First-principles data

crystal & space group & system & functional & remark & theoretical electronic band gap [eV] & observed \\
\hline
MgMnSe$_2$ & P$\bar{4}$m2 & - & HSE & - & 2.54 & - \\
NbTe$_2$ (niobium ditelluride) & P6$_3$/mmc & - & HSE & - & 0.00 & NbTe2 (C2/m): band gap 0 eV (a metal, no gap) \\
V$_2$MoSe$_6$ & P$\bar{1}$ & C2/m atomic arrangement & HSEsol & - & 0.00 & - \\
RuCoAl & Cmcm & - & WC & - & 0.00 & - \\
Nb6PdGa & P-3 & - & r²SCAN & - & 0.00 & - \\
Ti$_2$V$_4$MoWC$_4$ & Cm & - & HSE & - & 0.00 & - \\
CuGeSiP$_3$ & Cm & - & HSE & - & 0.00 & - \\
ZnTe (zinc telluride) & P4$_2$/mnm & - & SCAN0 & - & 3.23 & ZnTe (F-43m): band gap 2.26 eV (bulk) \\
Sr$_4$Zr$_3$SnO$_{12}$ & P4/mmm & at a pressure of 2 GPa & mBJ & - & 4.36 & - \\
MgLuNi2P2 & P-3m1 & - & HSE12s & - & 0.00 & - \\
In$_3$PBi$_2$ & P4/mmm & - & HSE & - & 0.00 & - \\
RuNi$_7$Si$_8$ & Cm & - & r²SCAN & - & 0.00 & - \\
In$_6$GaP$_4$As$_3$ & R3m & - & HSE & - & 0.81 & - \\
In$_3$AlP$_2$Sb$_2$ & Amm2 & - & HSE & - & 0.67 & - \\
Ta$_6$MoW$_4$Co & Imm2 & - & HSE & - & 0.00 & - \\
GdAu$_2$Li & Fm$\bar{3}$m & - & HSE & - & 0.00 & - \\
KCrTeO$_6$ & P312 & at a pressure of 5 GPa & HSE & - & 2.41 & - \\
Ge$_3$ZnS$_3$Se & R3m & - & GGA-PBEsol & - & 0.00 & - \\
Na2CdSiSeS3 & P2 & - & HSE & - & 3.29 & - \\
TlLiHgTe$_2$ & I$\bar{4}$m2 & - & LC-ωPBE & - & 5.22 & - \\
YLuBi & P4/nmm & in the unit cell of YLuSb & v2-sregTM & - & 0.00 & - \\
Y$_4$Pt$_3$Ga & Pmm2 & +2% equibiaxial strain in (001), other strain components zero & r2SCAN+SOC & - & 0.00 & - \\
FeCoNi$_5$ & Imm2 & - & PBEsol+DMFT & - & 0.00 & - \\
In$_2$Te & Fmm2 & shear strain of +5.4% between the [100] and [010] directions & LDA & - & 0.00 & - \\
Ba$_2$PbS$_3$ & P$\bar{3}$m1 & P$\bar{3}$m1 ordered phase, 33% dissimilar pairs & CAM-B3LYP & - & 5.43 & - \\
NbMoCo$_6$ & P$\bar{6}$m2 & - & r²SCAN & - & 0.00 & - \\
PuO & R$\bar{3}$m & uniaxial [1$\bar{1}$00] strain of +2.4% & r²SCAN & doubtful & 0.00 & - \\
NiCu$_5$Al$_4$ & P3m1 & - & rev-vdW-DF2 & - & 0.00 & - \\
MgHg4S2Se3 & R3m & -1.5% biaxial strain in the (0001) plane & HSE & - & 0.34 & - \\
BaIrF$_6$ (barium hexafluoroiridate(IV)) & R$\bar{3}$m & - & AM05 & - & 0.00 & - \\
VOI & P2/c & - & r2SCAN+rVV10 & - & 0.43 & - \\
tetrataenite (FeNi) & - & uniaxially strained by +2.4% along [001], zero transverse strain & PBEsol+SOC & - & 0.00 & - \\